With HSE06, we obtain for Zn5S2SeTe2 [Cm] (+2% biaxial strain in the (001) plane) a calculated smallest direct gap of 1.955 eV, an energy relative to the unstrained cell of 5.523 meV/atom and a mean in-plane stress, positive in tension of 1.817 GPa.

With N12, we obtain for ZnAgSc₂ [Cmcm] a density of states within about 0.2 eV of the Fermi level of 0.889 states/eV per atom.

With r2SCAN, we obtain for scandium aluminate [R-3] (remark: without LO-TO splitting) a highest zone-center phonon of 710 cm-1.

Calculations on ordered AlSb₀.₇₅As₀.₂₅ [R-3m] with PBEsol yield a volume of 21.7 Å³/atom.

With rev-vdW-DF2, we obtain for RuPdCaSi₂ [F222] a density of states within about 0.4 eV of the Fermi level of 0.419 states/eV per atom.

Calculations on AlZn₂PdGd [Imm2] with PBEsol yield a bulk modulus of 93 GPa.

Calculations on As₃PS₆ [Pm] with HSE06+D3(BJ) yield a volume of 20.8 Å³/atom.

With revTPSS, we obtain for VSrF₆ [R-3m] (+2% (11-20) biaxial strain, out-of-plane dimension fixed) (remark: doubtful: the run may have ended in a false, metastable or unconverged electronic or spin state) a calculated band gap of 0.16 eV.

Calculations on ordered Sn₀.₅Si₀.₅O₂ [Pnc2] with PBEsol (remark: doubtful) yield a hole mass (harmonic mean over directions) of 1.866 m_e.

With LDA, we obtain for Sn₂ScLiO₆ [R3] (uniaxially strained by +2.4% along [0001]) (remark: without LO-TO splitting) a highest zone-center phonon of 658 cm-1.

With r2SCAN, we obtain for Ga₅AlCo₂Ti₄ [I4mm] a calculated band gap of 0.00 eV.

With r2SCAN, we obtain for Ca2BiSbO6 [C2/m] a lowest optical phonon at the zone centre (negative if imaginary) of 47.95 cm⁻¹.